First-principles data

We ran PBE0-D3(BJ)//ωB97X-D3(BJ) on the process e⁻ + HfCl$_2$(OH) → HfCl$_2$ + OH⁻ (dissociative attachment, gas phase) (remark: not checked against measurements) and found that its thermochemical threshold energy at 0 K is 4.07 eV.
We ran ωB97M-V//ωB97X-D3(BJ) on the gas-phase ion-pair formation e⁻ + GeMe3(SiH3) → GeMe3⁺ + SiH3⁻ + e⁻ (remark: not checked against measurements) and found that its thermochemical threshold energy at 0 K is 7.94 eV.
When dissociative electron attachment to gas-phase CrF yielding F⁻ and Cr is calculated with CCSD(T)//ωB97X-D3(BJ) (remark: not checked against measurements), the thermochemical threshold energy at 0 K is 1.69 eV.
We ran PBE0-D3(BJ)//ωB97X-D3(BJ) on the gas-phase dissociative ionization e⁻ + Ru(allyl)I(CO) → Ru(allyl)I + CO⁺ + 2 e⁻ (remark: not checked against measurements) and found that its thermochemical threshold energy at 0 K is 16.12 eV.